Crystal & Space group & Method & Computed band-gap energy (incl. SOC) [eV] \\
\hline
Ti$_3$CSb & Cmcm & DFT (r2SCAN) & 0.00 \\